Simulation summary

Crystal & System & Functional & Remark & Result \\
\hline
α-cristobalite SiO$_{2}$(101) with a single-silanol density of 4.9 nm⁻² & reaction O-W(NtBu)2(NMe2)* + NH3 → O-W(NtBu)(NH2)(NHtBu)(NMe2)* (addition across a double bond; following O-H* + W(NtBu)2(NMe2)2 → O-W(NtBu)2(NMe2)* + HNMe2; the grafted W is bonded to one O of the surface), in-plane supercell area of 1.63 nm² & transition-state theory on HSE06-D3(BJ)//r2SCAN+rVV10 & not checked against measurements & log10(r/s⁻¹) per free site from the gas at 1 Torr and 100 °C -10.6; log10(r/s⁻¹) per free site from the gas at 1 Torr and 200 °C -7.9; log10(r/s⁻¹) per free site from the gas at 1 Torr and 300 °C -6.2; log10(r/s⁻¹) per free site from the gas at 1 Torr and 400 °C -4.9 \\
H-covered Si(111) with one adatom bound to each topmost Si & etch step (*Si)3Si• + C2F6(g) → (*Si)3SiF + CF3(CF2)(g) (the dangling bond taking F from C2F6), simulation cell of 1.15 nm² & transition-state theory on HSE06-D3(BJ)//r2SCAN+rVV10 with a ωB97M-V cluster correction & r2SCAN+rVV10 missed its lab check on barriers; semilocal DFT tends to lower or remove radicals' barriers & log10(r/s⁻¹) for barrier crossing per vacant site from the gas at 1 Torr and 25 °C -19.7; log10(r/s⁻¹) for barrier crossing per vacant site from the gas at 1 Torr and 250 °C -10.2; log10(r/s⁻¹) for barrier crossing per vacant site from the gas at 1 Torr and 600 °C -5.0; base-10 logarithm of the first-order rate constant in s⁻¹ for reaction of the adsorbed reactant at 25 °C -10.5; base-10 logarithm of the first-order rate constant in s⁻¹ for reaction of the adsorbed reactant at 250 °C -0.4 \\
hydroxylated monoclinic HfO$_{2}$($\bar{1}$11) with 2.3×10¹⁴ cm⁻² terminal and 2.3×10¹⁴ cm⁻² bridging OH groups & reaction O-ZnEt* + H2O → O-Zn(OH)* + C2H6 (co-reactant's ligand exchange; following O-H* + ZnEt2 → O-ZnEt* + C2H6; the grafted Zn is bonded to one O and one OH of the surface), A = 1.31 nm² per surface cell & transition-state theory on rev-vdW-DF2//r2SCAN+rVV10 & r2SCAN+rVV10 missed its lab check on barriers; a higher saddle may lie on the way & log10(rate/s⁻¹) per free site from the gas at 1 Torr, 300 °C 3.8; log10(rate/s⁻¹) per free site from the gas at 1 Torr, 400 °C 3.5; log₁₀ of the first-order rate constant for reaction from the adsorbed state, in s⁻¹, at 100 °C 0.9; log₁₀ of the first-order rate constant for reaction from the adsorbed state, in s⁻¹, at 200 °C 3.5; log₁₀ of the first-order rate constant for reaction from the adsorbed state, in s⁻¹, at 300 °C 5.2; log₁₀ of the first-order rate constant for reaction from the adsorbed state, in s⁻¹, at 400 °C 6.4 \\
Ge(110) surface with all other surface sites capped by H & reaction GeCl2(g) → GeCl2* (addition to dangling bonds; the Ge atom bridges the two sites) at two bonded surface atoms (bare Ge and bare Ge), A = 1.36 nm² per surface cell & transition-state theory on RPBE//r2SCAN+rVV10 & r2SCAN+rVV10 missed its lab check on barriers; a barrierless path may exist; a lower path may exist & log10(rate/s⁻¹) per free site from the gas at 1 Torr, 400 °C 0.3; log10(rate/s⁻¹) per free site from the gas at 1 Torr, 500 °C 0.5; log₁₀ of the first-order rate constant for reaction from the adsorbed state, in s⁻¹, at 300 °C 10.7 \\
β-phase Si$_{3}$N$_{4}$(10$\bar{1}$0) at coverages of 4.5 NH$_{2}$ nm⁻² and 4.5 NH nm⁻² & reaction N-H* + WF6 → N-WF5* + HF (first ligand exchange), in-plane supercell area of 1.32 nm² & transition-state theory on HSE06-D3(BJ)//r2SCAN+rVV10 with a ωB97M-V cluster correction & r2SCAN+rVV10 missed its lab check on barriers; other bonds change too & log10(r/s⁻¹) per free site from the gas at 1 Torr and 200 °C 3.4; log10(r/s⁻¹) per free site from the gas at 1 Torr and 300 °C 3.0; log10(r/s⁻¹) per free site from the gas at 1 Torr and 400 °C 2.6; log10 of the first-order rate constant in s⁻¹ for barrier crossing from the adsorbed state at 100 °C 1.0; log10 of the first-order rate constant in s⁻¹ for barrier crossing from the adsorbed state at 200 °C 3.6; log10 of the first-order rate constant in s⁻¹ for barrier crossing from the adsorbed state at 300 °C 5.3 \\
hydroxylated monoclinic ZrO$_{2}$(001) surface bearing 7.5 bridging OH per nm² & reaction O-Zr(NMe2)3* + H2O → O-Zr(NMe2)2(OH)* + HNMe2 (co-reactant's ligand exchange; following O-H* + Zr(NMe2)4 → O-Zr(NMe2)3* + HNMe2; the grafted Zr is bonded to two O and one OH of the surface), in-plane supercell area of 1.07 nm² & transition-state theory on r2SCAN+rVV10 & this method missed its lab check on barriers; a higher saddle may lie on the way; a lower path may exist; the barrier may be largely the molecule's release from another site & log10(r/s⁻¹) per free site from the gas at 1 Torr and 200 °C 5.0; log10(r/s⁻¹) per free site from the gas at 1 Torr and 300 °C 4.5; log10(r/s⁻¹) per free site from the gas at 1 Torr and 400 °C 4.1; log10 of the first-order rate constant in s⁻¹ for barrier crossing from the adsorbed state at 100 °C 4.3; log10 of the first-order rate constant in s⁻¹ for barrier crossing from the adsorbed state at 200 °C 6.0; log10 of the first-order rate constant in s⁻¹ for barrier crossing from the adsorbed state at 300 °C 7.1 \\
clean InAs (110) & reaction AsH3(g) → AsH2* + H* (dissociative adsorption; AsH2 goes to the In atom and H to the As atom) at two bonded surface atoms (bare In and bare As), A = 1.57 nm² per surface cell & transition-state theory on HSE06-D3(BJ)//r2SCAN+rVV10 & r2SCAN+rVV10 missed its lab check on barriers & log10(rate/s⁻¹) per free site from the gas at 1 Torr, 400 °C -1.1; log10(rate/s⁻¹) per free site from the gas at 1 Torr, 550 °C -0.4; log10(rate/s⁻¹) per free site from the gas at 1 Torr, 700 °C 0.2; log₁₀ of the first-order rate constant for reaction from the adsorbed state, in s⁻¹, at 400 °C 3.5; log₁₀ of the first-order rate constant for reaction from the adsorbed state, in s⁻¹, at 550 °C 5.1; log₁₀ of the first-order rate constant for reaction from the adsorbed state, in s⁻¹, at 700 °C 6.3 \\
clean GaAs(110) & reaction H2O → OH* + H* (dissociative adsorption), A = 1.35 nm² per surface cell & transition-state theory on rev-vdW-DF2//r2SCAN+rVV10 & r2SCAN+rVV10 missed its lab check on barriers & log10(rate/s⁻¹) per free site from the gas at 1 Torr, 100 °C -5.0; log10(rate/s⁻¹) per free site from the gas at 1 Torr, 200 °C -3.4; log10(rate/s⁻¹) per free site from the gas at 1 Torr, 300 °C -2.4; log10(rate/s⁻¹) per free site from the gas at 1 Torr, 400 °C -1.7; log₁₀ of the first-order rate constant for reaction from the adsorbed state, in s⁻¹, at 100 °C -4.2; log₁₀ of the first-order rate constant for reaction from the adsorbed state, in s⁻¹, at 200 °C -0.5 \\